Crystal	Case	Functional	Remark	Change in the ideal tensile strength from the clean boundary's [%]
Sc substituting for Cu at the Σ5 (210)[001] symmetric tilt grain boundary in fcc Cu	one Sc atom per 0.14 nm² of boundary, pulled along its normal at 0 K with the lateral lattice held, 30-site bicrystal 3.6 Å across at its narrowest with boundaries 12 Å apart	PBEsol	not checked against measurements	-39.2